r2SCAN meta-GGA gives monoclinic Cu4BiNa2O8 [P2/c] a magnetic moment of 0.00 μ_B/atom.
r2SCAN meta-GGA predicts that ScTiC2 [R-3m] has a magnetic moment of 0.00 μ_B/atom.
r2SCAN meta-GGA gives Ta3Re3N [Fd-3m] a magnetic moment of 0.00 μ_B/atom.
r2SCAN meta-GGA gives V2AlB8 [C2/m] a magnetic moment of 0.00 μ_B/atom.
r2SCAN meta-GGA gives triclinic Nd24C2O35 [P-1] (remark: 4f moments left out) a magnetic moment of 0.00 μ_B/atom.
r2SCAN meta-GGA gives Hf2Zr5InC6Sb [P3m1] a magnetic moment of 0.00 μ_B/atom.
r2SCAN+rVV10 predicts that tetragonal Cu2AgSbTe4 [I-42m] has a magnetic moment of 0.00 μ_B/atom.
r2SCAN+U predicts that Ba7Fe8CrAs16O44 [Pm] (remark: the magnetic order is undecided) has a magnetic moment of 0.05 μ_B/atom.
r2SCAN+rVV10 predicts that orthorhombic RuSi [Pnma] has a magnetic moment of 0.00 μ_B/atom.
r2SCAN meta-GGA gives monoclinic Au3PdMo7Ta [C2/m] a magnetic moment of 0.00 μ_B/atom.
r2SCAN meta-GGA predicts that CuNb3O8 [Cmcm] has a magnetic moment of 0.00 μ_B/atom.
r2SCAN+rVV10 predicts that rhombohedral HoNaGe2Te4 [R-3m] (remark: 4f moments left out) has a magnetic moment of 0.00 μ_B/atom.
r2SCAN meta-GGA predicts that Na2PtCuSn2 [P21/m] has a magnetic moment of 0.00 μ_B/atom.
r2SCAN meta-GGA predicts that tetragonal Co2FeTiSb2 [P-4m2] has a magnetic moment of 0.67 μ_B/atom.
r2SCAN meta-GGA predicts that BaLuHO2 [P31] has a magnetic moment of 0.00 μ_B/atom.
r2SCAN+rVV10 gives tetragonal BeCd2MgS4 [I-4] a magnetic moment of 0.00 μ_B/atom.
r2SCAN meta-GGA predicts that rhombohedral Na2SrGeSb2P6O24 [R3] has a magnetic moment of 0.00 μ_B/atom.
r2SCAN meta-GGA predicts that LaNdGa2O6 [P21/m] (remark: 4f moments left out) has a magnetic moment of 0.00 μ_B/atom.
r2SCAN meta-GGA predicts that orthorhombic RuSr2O4 [Pbam] has a magnetic moment of 0.00 μ_B/atom.
r2SCAN+rVV10 predicts that cubic Ag3KGe4Si3S12 [P-43n] has a magnetic moment of 0.00 μ_B/atom.
r2SCAN+rVV10 gives rhombohedral ThBaO3 [R-3] a magnetic moment of 0.00 μ_B/atom.
r2SCAN+rVV10 gives rhombohedral PdK6I4 [R-3c] a magnetic moment of 0.00 μ_B/atom.
r2SCAN meta-GGA gives monoclinic Ag4TeO8S [C2/c] a magnetic moment of 0.00 μ_B/atom.
r2SCAN meta-GGA predicts that trigonal Ga3GeS4 [P3m1] has a magnetic moment of 0.00 μ_B/atom.
HSE06+D3 gives Y2GaAlS6 [R3m] a magnetic moment of 0.00 μ_B/atom.
r2SCAN+rVV10 predicts that Zn4ScTe6 [C2/m] has a magnetic moment of 0.00 μ_B/atom.
SCAN predicts that Cu10Al10Te3S17 [Pm] has a magnetic moment of 0.00 μ_B/atom.
r2SCAN meta-GGA gives triclinic LiGdAg3Ir3S8O32 [P-1] (remark: the magnetic order is undecided) a magnetic moment of 0.15 μ_B/atom.
r2SCAN meta-GGA gives orthorhombic Th2Zn6Lu2O6S7 [Amm2] a magnetic moment of 0.00 μ_B/atom.
r2SCAN meta-GGA gives Ba3MoO6 [P21/c] a magnetic moment of 0.00 μ_B/atom.
r2SCAN+U gives rhombohedral In2Ni6O9 [R-3] a magnetic moment of 0.00 μ_B/atom.
r2SCAN+rVV10 predicts that orthorhombic Sc30FeGdTe16S32 [Pmm2] (remark: the magnetic order is undecided) has a magnetic moment of 0.15 μ_B/atom.